Calculated properties

Crystal; Symmetry; System; Functional; Electron affinity χ [eV]
orthorhombic NaNpO2(CO3); Pmn21, no. 31; (110)-oriented surface, terminated by O over half a plane of Np2O4, C, O and O, from the bulk band edges; DFT (r2SCAN); 3.5
La3Ga5SnO14; P321; (10-10) surface, ending in Ga over O, from the bulk band edges; DFT (r2SCAN); 3.9
La2NbO5; I4/m; (211) surface, ending in O (out of 4 O) over 3 O (out of 4 O) and Nb, from the bulk band edges; DFT (r2SCAN); 4.5
(010)-oriented monoclinic PZT 75/25 surface; Pm, no. 6; terminated by half a plane of O over PbZrO, from the bulk band edges; hybrid DFT (HSE06); 2.9
(11-20)-oriented hexagonal La3CuSnS7 surface; P63, no. 173; terminated by La over La and 2 S, from the bulk band edges; DFT (r2SCAN); 2.1
(120)-oriented orthorhombic ZnAlON surface; Pca21, no. 29; terminated by ZnAlON over ZnAlON, from the bulk band edges; hybrid DFT (HSE06); 3.0
(111)-oriented orthorhombic BaBi2O6 surface; Fddd, no. 70; terminated by O over O, Ba and O, from the bulk band edges; DFT (r2SCAN); 5.3
(001)-oriented orthorhombic La3GaOS5 surface; Pnma, no. 62; terminated by S over GaS, from the bulk band edges; hybrid DFT (HSE06); 4.7